Computed values

Ge2SiN4 (R3m) by PBE → lattice parameter along the a axis 5.756 Å, cell parameter along the c axis 14.09 Å, density ρ 5.654 g cm⁻³, average nearest-neighbor distance ⟨dNN⟩ 1.881 Å, distance from silicon to the closest atom in its first coordination shell 1.802 Å, largest Si–ligand distance in the first coordination shell 1.955 Å
KHAs2O6 (P21/c), +1.2% biaxial strain in the (100) plane by PBE → lattice parameter along the a axis 6.150 Å, cell length b 9.942 Å, cell parameter along the c axis 9.469 Å, density ρ 3.295 g cm⁻³, average nearest-neighbor distance ⟨dNN⟩ 1.706 Å, distance from oxygen to the closest atom in its first coordination shell 1.010 Å
AlIrRuTi (P4mm), biaxially strained by +3.6% in the (110) plane by PBEsol → lattice parameter along the a axis 3.054 Å, cell parameter along the c axis 6.198 Å, density ρ 10.59 g cm⁻³, average nearest-neighbor distance ⟨dNN⟩ 2.583 Å, distance from titanium to the closest atom in its first coordination shell 2.561 Å, largest Ti–ligand distance in the first coordination shell 3.189 Å
Ni3CoFe2Mn2 (P4mm) by PBEsol → lattice parameter along the a axis 2.433 Å, cell parameter along the c axis 14.14 Å, density ρ 9.062 g cm⁻³, average nearest-neighbor distance ⟨dNN⟩ 2.419 Å, distance from nickel to the closest atom in its first coordination shell 2.433 Å, largest Ni–ligand distance in the first coordination shell 2.497 Å